The (110) surface of Ti2CrCo [P4/mmm] (10.4 Å film) was studied in r2SCAN meta-GGA (remark: doubtful), where its WF equals 4.30 eV.
Within HSE06 hybrid DFT, a neutral Au vacancy (V_Au) (10-fold site) in Sn2CuAu8 [No. 71] (33-atom supercell) is found to have a density of states within about 0.4 eV of the Fermi energy of 0.270 states/eV per atom.
Within r2SCAN meta-GGA, a (1 1 0) slab of FeMnTi2 [No. 225] (4.1 Å thick film) (remark: doubtful) is found to have a magnetic moment per atom of 0.64 μB per atom.
A neutral Mg vacancy (Vac_Mg) (site 1 of 3) in VMg5O6 [No. 12] (36-atom supercell) was studied in DSH (remark: doubtful), where its computed largest eigenvalue gap in the neighborhood of the Fermi level equals 2.663 eV.
PdYGe2 [No. 63] was studied in mBEEF (remark: doubtful: it includes the strain energy of another functional's geometry), where its formation energy per atom equals -0.85 eV atom⁻¹.
Sr2Ba2Se3Te [No. 139] was studied in HSE06 hybrid DFT, where its density equals 4.732 g cm⁻³, its mean NN distance equals 3.228 Å, its cell parameter a equals 6.615 Å, its lattice parameter c equals 13.06 Å, its average distance between Ba and its 6 nearest neighbours equals 3.293 Å and its average distance between Sr and its 6 nearest neighbours equals 3.295 Å.
Within PET-OMAD-S (machine-learned potential), a neutral Ca vacancy (V_Ca) in Zn2Cu2Ca [No. 139] (25-atom supercell, elemental reference states) is found to have a ΔEf of 3.08 eV.
Within HISS, Bi5Y6Te [No. 12] is found to have a density of states within about 0.4 eV of the Fermi energy of 0.178 states/eV per atom.
A (1 0 0) slab of PtV7 [No. 139] (6.3 Å thick film) was studied in r2SCAN+SOC (remark: doubtful: it includes the strain energy of another functional's geometry), where its specific surface energy equals 2.89 J m-2.
Cu replacing Au (Cu_Au) in AuCo2Hf5 [No. 140] (1 in every 4 substituted) was studied in DFT (PBEsol), where its substitution energy equals 1.09 eV.
Li replacing Ti (Li_Ti) in LT-PtTiGe (1 in every 8 substituted) was studied in DFT (PBEsol), where its computed largest eigenvalue gap in the neighborhood of the Fermi level equals 0.621 eV and its computed gap between the highest occupied and lowest unoccupied levels equals 0.000 eV.
Within AM05, a neutral Sc vacancy (site 1 of 2) in Y2Sc4InN7 [C2/m] (42-atom cell) is found to have a computed largest eigenvalue gap in the neighborhood of the Fermi level of 0.843 eV and a computed gap between the highest occupied and lowest unoccupied levels of 0.000 eV.
Within r2SCAN meta-GGA, W substituting for Ag in AgAlTe2 [I-42d] (1 in 8) is found to have a cell parameter a of 6.354 Å, a lattice parameter c of 12.14 Å and a relative variation of the volume per atom of -0.284 %.
Within HSE03, a (11-20) slab of ZnCd2BeS4 [No. 160] (9.6 Å thick film) is found to have a computed bandgap of 2.78 eV.
Y8RuCu2 [C2/m] was studied in DFT (PBEsol), where its lowest optical-branch frequency at the BZ center (negative for an imaginary mode) equals 45.59 cm^-1.
Neutral interstitial Ge (Ge_i) in Ti4GeC2P [No. 187] (32-atom supercell) was studied in r2SCAN+SOC, where its density of states within about 0.4 eV of the Fermi energy equals 0.407 states/eV per atom.